Calculated properties

CuMg(SO4)2 (P2_1/c), at 600 K
functional: DFT-r2SCAN
lattice thermal conductivity: 2.2 W/(m K)
isotopically pure lattice thermal conductivity: 2.2 W/(m K)
lattice thermal conductivity in 100 nm grains: 1.9 W/(m K)
lattice thermal diffusivity: 0.72 mm²/s
isochoric heat capacity: 3.06 MJ/(m³ K)
heat capacity weighted anharmonic linewidth percent of frequency: 4.4

Ga2Ti7O6 (C2/m), at 600 K
functional: DFT-r2SCAN
remark: metallic, and in good metals electrons carry most of the heat; by r2SCAN, their part is 6.8 W/(m K) at 300 K; the lattice part leaves out scattering by electrons, so may be too high
lattice thermal conductivity (a): 4.4 W/(m K)
lattice thermal conductivity (b): 6.5 W/(m K)
lattice thermal conductivity (c): 4.5 W/(m K)

RbGa3 (I-4m2), at 600 K
functional: DFT-r2SCAN
lattice thermal conductivity: 0.83 W/(m K)
isotopically pure lattice thermal conductivity: 0.83 W/(m K)
lattice thermal conductivity in 100 nm grains: 0.71 W/(m K)
lattice thermal diffusivity: 0.50 mm²/s
isochoric heat capacity: 1.66 MJ/(m³ K)
heat capacity weighted anharmonic linewidth percent of frequency: 4.9

Ag4MnGe2S7 (Cc), at 300 K
functional: DFT-r2SCAN
lattice thermal conductivity (a): 0.40 W/(m K)
lattice thermal conductivity (b): 0.31 W/(m K)
lattice thermal conductivity (c): 0.37 W/(m K)

wurtzite aluminum arsenide, at 600 K
functional: DFT-r2SCAN
lattice thermal conductivity: 34 W/(m K)
isotopically pure lattice thermal conductivity: 34 W/(m K)
lattice thermal conductivity in 100 nm grains: 15 W/(m K)
lattice thermal diffusivity: 19 mm²/s
isochoric heat capacity: 1.75 MJ/(m³ K)
heat capacity weighted anharmonic linewidth percent of frequency: 0.80

Ca2BiAlO6 (P2_1/c), at 600 K
functional: DFT-r2SCAN
lattice thermal conductivity: 2.5 W/(m K)
isotopically pure lattice thermal conductivity: 2.5 W/(m K)
lattice thermal conductivity in 100 nm grains: 2.2 W/(m K)
lattice thermal diffusivity: 0.75 mm²/s
isochoric heat capacity: 3.30 MJ/(m³ K)
heat capacity weighted anharmonic linewidth percent of frequency: 5.3

AgAl3As2Te2 (P-4m2), at 600 K
functional: r²SCAN+rVV10
lattice thermal conductivity: 1.3 W/(m K)
isotopically pure lattice thermal conductivity: 1.3 W/(m K)
lattice thermal conductivity in 100 nm grains: 1.1 W/(m K)
lattice thermal diffusivity: 0.84 mm²/s
isochoric heat capacity: 1.54 MJ/(m³ K)
heat capacity weighted anharmonic linewidth percent of frequency: 4.6

yttrium nitride (P6_3/mmc), at 300 K
functional: DFT-r2SCAN
lattice thermal conductivity: 46 W/(m K)
isotopically pure lattice thermal conductivity: 46 W/(m K)
lattice thermal conductivity in 100 nm grains: 21 W/(m K)
lattice thermal diffusivity: 23 mm²/s
isochoric heat capacity: 1.97 MJ/(m³ K)
heat capacity weighted anharmonic linewidth percent of frequency: 1.4

BiFe2ScO6 (R3), at 300 K
functional: r²SCAN+U
lattice thermal conductivity: 4.1 W/(m K)
isotopically pure lattice thermal conductivity: 4.1 W/(m K)
lattice thermal conductivity in 100 nm grains: 2.6 W/(m K)
lattice thermal diffusivity: 1.4 mm²/s
isochoric heat capacity: 2.86 MJ/(m³ K)
heat capacity weighted anharmonic linewidth percent of frequency: 3.3

MnVO(PO4) (P-1), at 300 K
functional: r²SCAN+U
lattice thermal conductivity: 7.2 W/(m K)
isotopically pure lattice thermal conductivity: 7.2 W/(m K)
lattice thermal conductivity in 100 nm grains: 4.8 W/(m K)
lattice thermal diffusivity: 2.9 mm²/s
isochoric heat capacity: 2.46 MJ/(m³ K)
heat capacity weighted anharmonic linewidth percent of frequency: 1.4

CdIn4P4S (R3m), at 300 K
functional: r²SCAN+rVV10
lattice thermal conductivity (a): 23 W/(m K)
lattice thermal conductivity (b): 23 W/(m K)
lattice thermal conductivity (c): 15 W/(m K)

Al2SeO6 (Pnnm), at 300 K
functional: DFT-r2SCAN
lattice thermal conductivity (a): 23 W/(m K)
lattice thermal conductivity (b): 30 W/(m K)
lattice thermal conductivity (c): 28 W/(m K)